DFT results

In the lab, RhSbSe (P213) shows a density of 8.56 g/cm³ (pyrite type, 298 K, ordered, X-ray density). r²SCAN gives RhSbSe (P2$_1$3) a mass density of 8.36 g/cm3, a decomposition energy (negative if stable) of -126 meV per atom and a cohesion energy of 4.14 eV atom⁻¹.
r²SCAN's bands fitted to HSE06's (with spin-orbit coupling) predicts that Pb$_3$CdSe$_4$ (R$\bar{3}$m) has a band gap used in the calculation (HSE06 with spin-orbit coupling) of 0.43 eV.
r²SCAN+U gives Li$_{11}$Mn$_{13}$O$_{32}$ (C2/m) (remark: the magnetic order is undecided) a maximum local magnetic moment of 2.66 μB, a volume magnetization μ$_{0M}$ of 0.83 T, an abs(P(E$_F$)) of 100 % and an E(lowest non-FM order) − E(FM) of 4 meV per magnetic atom.
HSE gives Tl$_2$CdGeTe$_4$ (I$\bar{4}$2m) a calculated electronic band gap of 0.94 eV.
r²SCAN gives RbCaF3 (Pnma) a DOS effective mass of electrons m$_{de}$ of 0.51 m_0, a hole DOS mass of 20.38 m_0, a minimum energy separation to the next conduction band for states near the CBM of 1.73 eV, a minimum directional electron effective mass of 0.51 m_0, an electron effective mass in the heaviest direction of 0.52 m_0 and an energy separation between the CBM and the opposite-spin conduction band edge of 0.00 eV.
r²SCAN, harmonic gives CaYZn$_4$ (Immm) a min. optical phonon freq. at Γ (DFT-r2SCAN, neg. if imag.) of -46 1/cm, a largest vibrational wavenumber at the Brillouin-zone centre (r2SCAN, LO shift omitted) of 209 1/cm, a lowest r2SCAN vibrational frequency among modes that double the unit cell (negative for an imaginary mode) of -35 1/cm, a largest imaginary phonon frequency (r2SCAN, given as negative, 0 if none) of -46 1/cm and a phonon cutoff frequency from r2SCAN of 219 1/cm.
r²SCAN+rVV10 predicts that the (103) ThRu$_2$Si$_2$ surface (I4/mmm) has a surface energy of 2.13 J m-2.
r²SCAN predicts that LuPtSi (Pnma) has a modulus of rigidity of 72 GPa and an elastic modulus (E) of 186 GPa.
HSE06+D3 predicts that Cu$_2$GeTeSe$_2$ (Cmc2$_1$) has a magnetic moment of 0.00 μ_B/atom.
r²SCAN predicts that Ti$_4$CO$_5$ (C2/m) has a magnetic moment of 0.00 μ_B/atom.
r²SCAN gives TmMg16Al12 (I-43m) (remark: 4f levels left out) a calculated electronic band gap of 0.00 eV.
r²SCAN predicts that ZrTi$_2$ (P6/mmm) has a root-mean-square band velocity at E$_F$ of 2.51 10⁵ m/s.
Boltzmann equation in r²SCAN+rVV10, with Zn's mass set to 112.4 predicts that AgZn$_2$GaTe$_4$ (Cm) (temperature: 300, grain: 20, mass of: Zn, mass: 112.4) has a Tr(κ$_{ph}$)/3 at T = 300 K from the phonon Boltzmann equation at the r2SCAN level, with one atomic species assigned a different mass of 2.06 W/(m·K), a largest eigenvalue of κ$_{lat}$ (r2SCAN, phonon BTE, T = 300 K, one element's mass altered) of 2.59 W/(m·K), a lattice thermal conductivity along the least conductive direction at 300 K (BTE, r2SCAN, one element's atomic mass modified) of 1.66 W/(m·K), a lattice thermal conductivity anisotropy κ$_{max}$/κ$_{min}$ at 300 K with one element's mass changed (BTE, r2SCAN) of 1.56, a mean phonon thermal conductivity of the isotopically pure crystal at 300 K from the Boltzmann transport equation in r2SCAN, with the mass of one element altered of 2.08 W/(m·K) and a r²SCAN BTE mode-averaged phonon linewidth normalized by frequency at 300 K with mass substitution on one element of 2.80 %.
r²SCAN gives La$_2$OS$_2$ (P2$_1$/c) a calculated E$_g$ (direct) of 2.82 eV.
r²SCAN predicts that stannite-type Cu$_2$FeGeS$_4$ has a formation enthalpy of -0.47 eV atom⁻¹.
HSE gives ordered Sc$_{0.25}$Al$_{0.75}$N (Cm) a calculated E$_g$ (direct) of 5.11 eV.
GGA-PBEsol predicts that A15 Mo3Sn (Pm-3n) has a modulus of rigidity of 112 GPa and an elastic modulus (E) of 289 GPa.
r²SCAN predicts that Zr$_5$CoSb$_3$ (P6$_3$/mcm) has an atomic volume of 20.7 Å^3/atom.
r²SCAN predicts that the (210) NiIrSi surface (Pnma) (spin-unpolarized) has a surface energy of 1.87 J m-2.
r²SCAN predicts that ordered Cd$_{0.25}$Zn$_{0.75}$S (P3m1) has a mass density of 4.33 g/cm3, a decomposition energy (negative if stable) of 26 meV per atom and a cohesion energy of 3.06 eV atom⁻¹.
DD-r²SCANH with spin-orbit coupling gives K2AgRhBr6 (P-3m1) a calculated electronic band gap of 3.30 eV.
r²SCAN's bands fitted to HSE06's (with spin-orbit coupling) predicts that zinc-blende GaSb (F-43m) has a band gap used in the calculation (HSE06 with spin-orbit coupling) of 0.65 eV.
anisotropic Eliashberg theory in PBEsol predicts that Ba$_3$Nb$_2$S$_7$ (I4/mmm) has an anisotropic Eliashberg T$_c$ of 0.1 K.
Eliashberg theory (on r²SCAN's linear response, with PBEsol's spin-orbit correction) predicts that Ti$_4$WC$_5$ (R$\bar{3}$m) has a Sommerfeld coefficient γ (r2SCAN, SOC-corrected where applicable) of 7.42 mJ/(mol K²), a T$_c$ (anisotropic Eliashberg, r2SCAN, any SOC correction included) of 5.4 K, an electron-phonon mass enhancement parameter λ of 0.61, an isotropic Eliashberg T$_c$ (r2SCAN, SOC-corrected where applicable) of 3.8 K, a relative width of the superconducting gap distribution on the Fermi surface in r2SCAN, with any spin-orbit coupling correction of 107 % and an intrinsic London penetration depth from r²SCAN, with any correction for spin-orbit coupling of 63 nm.
r²SCAN+U gives Cr$_5$(PO$_4$)$_4$ (P$\bar{1}$) a thermal-conductivity-weighted median phonon mean free path Λ$_{50}$ at 300 K (Boltzmann transport, r2SCAN with Hubbard U) of 27.2 nm and a 4-phonon to total scattering rate ratio τ$_{4ph}$⁻¹/τ$_{tot}$⁻¹ for heat-carrying modes (phonon BTE, r2SCAN+U, 300 K) of 19.3 %.
Boltzmann equation in r²SCAN, with O's mass set to 8 predicts that zircon LuVO$_4$ (temperature: 300, mass of: O, mass: 8.0) has a Tr(κ$_{ph}$)/3 at T = 300 K from the phonon Boltzmann equation at the r2SCAN level, with one atomic species assigned a different mass of 9.23 W/(m·K), a largest eigenvalue of κ$_{lat}$ (r2SCAN, phonon BTE, T = 300 K, one element's mass altered) of 10.83 W/(m·K), a lattice thermal conductivity along the least conductive direction at 300 K (BTE, r2SCAN, one element's atomic mass modified) of 8.43 W/(m·K), a lattice thermal conductivity anisotropy κ$_{max}$/κ$_{min}$ at 300 K with one element's mass changed (BTE, r2SCAN) of 1.28, a mean phonon thermal conductivity of the isotopically pure crystal at 300 K from the Boltzmann transport equation in r2SCAN, with the mass of one element altered of 9.23 W/(m·K) and a r²SCAN BTE mode-averaged phonon linewidth normalized by frequency at 300 K with mass substitution on one element of 2.17 %.
r²SCAN+DMFT at 600 K with a fixed double counting gives Co$_4$GeB (Pnma) a relative resistivity variation (assumed scattering rate 1/τ → 0.1/τ) of 36 % and a κ$_{el}$ (DMFT, PM phase, T = 600 K) of 18.2 W/(m·K).
r²SCAN, harmonic gives Mn$_3$Co$_4$Sn (I4/mmm) a phonon cutoff frequency from r2SCAN of 307 1/cm, a lowest r2SCAN vibrational frequency among modes that double the unit cell (negative for an imaginary mode) of 103 1/cm, a ratio of the frequencies just above and just below the lowest phonon gap in r2SCAN (1 for a gapless spectrum) of 1 and a harmonic vibrational heat capacity per unit volume at 298 K calculated with r2SCAN of 3.064 MJ/(m³·K).
AMSET without the carriers' screening of phonons (r²SCAN's bands fitted to HSE06's, with spin-orbit coupling) gives K2SO3 (P-3m1) a fraction of electron scattering due to polar phonons in the pure crystal at 600 K of 95 %, an AMSET n-type PF_best/PF_worst at 600 K and the optimal doping for the best axis of 1.5, a maximum n-type power factor along the best axis at 600 K (AMSET) of 1.3 μW/(cm K²), an electron conductivity σ$_n$ at 600 K (10¹⁹ electrons/cm³, AMSET) of 0.00 S/cm and a μ$_e$ (n = 10¹⁹ cm⁻³, 600 K, AMSET) of 0.0 cm² V⁻¹ s⁻¹.
r²SCAN+rVV10 predicts that NdPdCl (P$\bar{3}$m1) has an atomic volume of 26.1 Å^3/atom.
r²SCAN with independent particles and HSE06's gap, where absorption reaches 1 per μm gives BaMnBiF (P4/nmm) (gap: HSE06, wavelength: 193, thickness: 500) a photon energy at which the absorption coefficient reaches 1 μm⁻¹ of 1.44 eV.
HSE predicts that Tl$_2$SnTeSe$_4$ (I4/mcm) has a calculated E$_g$ (direct) of 0.69 eV and a calculated E$_{gap}$ with SO coupling of 0.62 eV.